First-principles data

Task: estimate the r2SCAN result for Mn3Pt [I4/mmm, tetragonal].
Answer: mean Bader basin volume (Mn) 12.1 Å³ and mean Bader basin volume (Pt) 22.2 Å³

Task: estimate the r2SCAN+rVV10 result for ordered MoTe1.5Se0.5 [Pm, monoclinic].
Answer: mean Bader basin volume (Mo) 14.9 Å³, mean Bader basin volume (Te) 31.7 Å³ and mean Bader basin volume (Se) 26.1 Å³

Q: What does r2SCAN give for InNb3(PO4)6 [R3]?
A: The mean Bader basin volume (In) is 10.9 Å³, the mean Bader basin volume (Nb) is 8.8 Å³, the mean Bader basin volume (P) is 2.8 Å³ and the mean Bader basin volume (O) is 16.5 Å³.

Task: estimate the r2SCAN result for ScAgAuZn [F-43m, cubic].
Answer: mean Bader basin volume (Sc) 10.6 Å³, mean Bader basin volume (Ag) 20.0 Å³, mean Bader basin volume (Au) 24.4 Å³ and mean Bader basin volume (Zn) 14.3 Å³